loss of one F atom from adsorbed SiH2F2 to the surface, forming SiH2F* and F*, on Si-terminated Mo5Si3(110) by rev-vdW-DF2 (remark: it probably has a faster way to split) → F-Si separation at the saddle point for the dissociating bond 2.43 Å, ν‡ (magnitude of the imaginary frequency, fixed slab) 129 cm⁻¹, net QTAIM charge on the adsorbate in the transition state -1.00 e, change in forward activation energy on including zero-point energy -0.06 eV